First-principles data

PuMnRbBr6 (space group P-31c, no. 163) | r2SCAN+U | mean Rb Bader volume: 30.4 Å3 | mean Mn Bader volume: 12.5 Å3 | mean Pu Bader volume: 21.7 Å3 | mean Br Bader volume: 41.8 Å3
SnZnBa2Se5 (space group Cmc2_1, no. 36) | r2SCAN+rVV10 | mean Ba Bader volume: 26.8 Å3 | mean Zn Bader volume: 15.0 Å3 | mean Sn Bader volume: 17.7 Å3 | mean Se Bader volume: 33.9 Å3
Fe10Er9Ge10 (space group Immm, no. 71) | r²SCAN | mean Er Bader volume: 16.0 Å3 | mean Fe Bader volume: 14.2 Å3 | mean Ge Bader volume: 22.4 Å3
NiInB2O6 (space group P-1, no. 2) | r2SCAN+U | mean Ni Bader volume: 7.6 Å3 | mean In Bader volume: 11.3 Å3 | mean B Bader volume: 1.5 Å3 | mean O Bader volume: 12.0 Å3
KAcSn2Cl8 (space group P-1) | r2SCAN+rVV10 | mean K Bader volume: 21.5 Å3 | mean Ac Bader volume: 25.1 Å3 | mean Sn Bader volume: 26.0 Å3 | mean Cl Bader volume: 34.4 Å3
YCaB12 (space group Fm-3m, no. 225) | r²SCAN | mean Ca Bader volume: 12.9 Å3 | mean Y Bader volume: 15.2 Å3 | mean B Bader volume: 9.2 Å3
CdTl2CsF5 (space group Immm, no. 71) | r²SCAN | mean Cs Bader volume: 35.3 Å3 | mean Tl Bader volume: 29.8 Å3 | mean Cd Bader volume: 13.6 Å3 | mean F Bader volume: 15.3 Å3
Sn4RhSc (space group I4/mcm, no. 140) | r²SCAN | mean Sc Bader volume: 12.6 Å3 | mean Rh Bader volume: 20.1 Å3 | mean Sn Bader volume: 25.9 Å3
NaTl3Nb4O17P2 (space group Ama2, no. 40) | r²SCAN | mean Na Bader volume: 8.6 Å3 | mean Tl Bader volume: 29.0 Å3 | mean Nb Bader volume: 9.1 Å3 | mean P Bader volume: 2.8 Å3 | mean O Bader volume: 14.9 Å3
Ag2ZnC2O6 (space group C2/m, no. 12) | r²SCAN | mean Ag Bader volume: 17.4 Å3 | mean Zn Bader volume: 8.5 Å3 | mean C Bader volume: 3.0 Å3 | mean O Bader volume: 12.2 Å3
Al2Ba4NaB8O18Br3 (space group P4_2nm, no. 102) | r²SCAN | mean Na Bader volume: 10.2 Å3 | mean Ba Bader volume: 25.0 Å3 | mean Al Bader volume: 3.5 Å3 | mean B Bader volume: 1.4 Å3 | mean O Bader volume: 15.4 Å3 | mean Br Bader volume: 36.2 Å3
UHgKBr6 (space group P-31c, no. 163) | r2SCAN+U | mean K Bader volume: 23.5 Å3 | mean Hg Bader volume: 42.5 Å3 | mean U Bader volume: 18.9 Å3 | mean Br Bader volume: 42.2 Å3